Crystal  Method  Remark  Si-H distance in the transition state (breaking bond) [Å]  Magnitude of the transition state's imaginary frequency (rigid slab) [cm-1]  Net Bader charge on the adsorbate in the transition state [e]  Zero-point correction to the forward barrier [eV]
dissociation of adsorbed SiH2Cl into adsorbed SiHCl and H on the Si/Ti-terminated Ti5Si3(0001) surface  rev-vdW-DF2  the program warned about an electronic state  2.04  569  -1.19  -0.04